DFT results

Formula & Case & Functional & Remark & Result \\
\hline
In-Ga-O in the amorphous phase (In:Ga at. ratio 1:5) & O atom (bonded to 3 Ga; 2.62 Å from the defect) at interstitial H (charge +1; as a hydroxyl; nearest metals Ga at 2.5 Å, In at 2.6 Å, Ga at 2.6 Å, In at 2.6 Å and Ga at 2.7 Å) & DFT (r2SCAN) & such values missed their lab check; a learned potential made the glass & ¹⁷O C_Q 5.35 MHz; asymmetry ηQ of the quadrupole coupling tensor 0.88 \\
amorphous multicomponent oxide with In, Ga and Zn cations in a mole ratio of 2:3:1 & O atom (bonded to 1 Ga and 2 Zn at 1.80 to 1.91 Å), pristine structure from quench run 4 & DFT (r2SCAN) & such values missed their lab check; a learned potential made the glass & ¹⁷O C_Q 4.67 MHz; asymmetry ηQ of the quadrupole coupling tensor 0.65 \\
Ga-Zn-O in the amorphous phase (Ga:Zn at. ratio 2:1) & O atom (bonded to 2 Ga and 1 Zn; 2.96 Å from the defect) at interstitial H (charge -1; as a hydroxyl; nearest metals Ga at 2.4 Å, Ga at 2.4 Å, Ga at 2.7 Å, Zn at 2.8 Å and Ga at 3.1 Å) & HSE06 on r2SCAN geometries & such values missed their lab check; a learned potential made the glass; metals trap two of the electrons; includes a lasting rearrangement of the glass & ¹⁷O C_Q 5.92 MHz \\
amorphous In-Ga-Zn oxide (In:Ga:Zn = 2:1:3) & O atom (bonded to 3 Zn; to 1 In and 3 Zn without the defect; 1.48 Å from the defect) at an O vacancy holding two H (charge +2; as one H on metal and a hydroxyl; the missing O was bonded to 3 In and 1 Zn; nearest metals In at 2.0 Å, Zn at 2.3 Å, In at 2.4 Å, In at 2.8 Å and Zn at 2.8 Å) & LAK on r2SCAN geometries & such values missed their lab check; a learned potential made the glass; the sign means little, as η is near 1 & ¹⁷O C_Q 2.84 MHz \\